Computed values

When an In dopant on a Pd site (next to 6 Pd and 8 Sc) in tetragonal Sc-Rh-Pd compound Sc₄RhPd₃ in P4/mmm (substituted fraction x = 1/12) is calculated with DFT-PBEsol, the substitution energy is 1.09 eV.
When Bi substituting for Te (next to 1 Ag, 1 Cu and 2 In) in Ag3CuIn4Te8 in P-4 (1 in 16) is calculated with DFT-HSE06, the substitution energy is 1.62 eV.
When a S dopant on a P site in tetragonal AcZnPO in P4/nmm (substituted fraction x = 1/8) is calculated with optB88-vdW (remark: doubtful: it includes the strain energy of another functional's geometry), the substitution energy is -0.66 eV.
When a P dopant on a Se site (site 5 of 5) in trigonal Ta₂Pt₂Se₅Te₃ in P3m1 (substituted fraction x = 1/20) is calculated with SCAN+rVV10, the substitution energy is 0.45 eV.
We ran DFT (LDA) on a Sb dopant on a Se site in c-Na₃PSe₄ (substituted fraction x = 1/16) (remark: doubtful: it includes the strain energy of another functional's geometry) and found that its substitution energy is 2.14 eV.
We ran DFT-HSE06 on a W dopant on a Cr site in triclinic K₂MgH₄Cr₂O₁₀ in P1̄ (substituted fraction x = 1/6) and found that its substitution energy is -2.62 eV.
We ran PET-OMat-S (machine-learned potential) on La substituting for Sr in SrZnF5 in C2/c (1 in 4) and found that its substitution energy is -4.94 eV.
We ran DFT-r2SCAN on a Nb dopant on a Hf site (next to 4 C and 1 N) in monoclinic Hf₈C₄N₃ in C2/m (substituted fraction x = 1/16) and found that its substitution energy is 0.71 eV.
We ran DFT-PBEsol on a Sb dopant on a Zn site in tetragonal BeZnSi₂P₄ in I4̄ (substituted fraction x = 1/4) and found that its substitution energy is 3.30 eV.
When a vanadium dopant on a Ti site in tetragonal lithium silver titanium sulfide Li₂Ag₂TiS₄ in I4̄2m (substituted fraction x = 1/4) is calculated with DFT-r2SCAN, the substitution energy is 1.85 eV.
When an I dopant on a S site (site 4 of 4) in hexagonal vanadium tantalum molybdenum sulfide V₂TaMoS₈ in P6̄m2 (substituted fraction x = 1/24) is calculated with r2SCAN-L (remark: doubtful: it includes the strain energy of another functional's geometry), the substitution energy is 0.86 eV.
We ran MACE-MPA-0 (machine-learned potential) on Si substituting for Ga (site 2 of 2) in In3Ga2AsSb4 in C2 (1 in 6) and found that its substitution energy is 0.97 eV.
When Ge substituting for As (site 7 of 7) in In5Ga2As7 in P1 (1 in 14) is calculated with SevenNet-0 (machine-learned potential), the substitution energy is 0.61 eV.
We ran DFT-PBEsol on a Ga dopant on a Cu site in tetragonal Fe-Pt-Cu compound FePt₆Cu in P4/mmm (substituted fraction x = 1/4) and found that its substitution energy is -1.24 eV.
We ran DFT-HSE06 on a Pb dopant on an In site in orthorhombic InGaB₂P₄ in Amm2 (substituted fraction x = 1/4) (remark: doubtful: it includes the strain energy of another functional's geometry) and found that its substitution energy is 2.23 eV.
We ran BEEF-vdW on Cd substituting for Al in Pd2CuAl4 in P4/mmm (1 in 16) (remark: doubtful: it includes the strain energy of another functional's geometry) and found that its substitution energy is 0.94 eV.
We ran PET-MAD-S 1.6 (machine-learned potential) on a Se dopant on a Bi site in orthorhombic Hf-Ni-Ga-Bi compound Hf₂Ni₂GaBi in Fdd2 (substituted fraction x = 1/4) and found that its substitution energy is -0.47 eV.
When a vanadium dopant on a Nb site in tetragonal Nb-In compound Nb₂In in I4/mmm (substituted fraction x = 1/18) is calculated with DFT-PBEsol, the substitution energy is 0.25 eV.
We ran DFT-PBEsol on a Ge dopant on an In site (site 2 of 3) in tetragonal Ag-In compound Ag₂In₅ in I4/mmm (substituted fraction x = 1/25) and found that its substitution energy is 0.30 eV.
When a Pb dopant on a Sn site in cubic Pd-Sn compound Pd₇Sn in Fm3̄m (substituted fraction x = 1/4) is calculated with OFR2, the substitution energy is 0.90 eV.
When a W dopant on a Mo site (site 2 of 4) in rhombohedral Ta-Mo compound TaMo₇ in R3̄m (substituted fraction x = 1/28) is calculated with vdW-DF-cx (remark: doubtful: it includes the strain energy of another functional's geometry), the substitution energy is 0.01 eV.
We ran rev-vdW-DF2 on a Sc dopant on a Zr site (site 3 of 3) in trigonal Zr₃SSe₃Te₂ in P3m1 (substituted fraction x = 1/12) (remark: doubtful: it includes the strain energy of another functional's geometry) and found that its substitution energy is -0.25 eV.
When a Te dopant on a Se site (3-fold site) in rhombohedral bismuth selenide Bi₁₀Se₃ in R3̄m (substituted fraction x = 1/12) is calculated with DFT (LDA) (remark: doubtful: it includes the strain energy of another functional's geometry), the substitution energy is 0.30 eV.
When Co substituting for Sn in fluorite-type PtSn2 in Fm-3m (1 in 16) is calculated with DFT-r2SCAN (remark: doubtful), the substitution energy is 1.38 eV.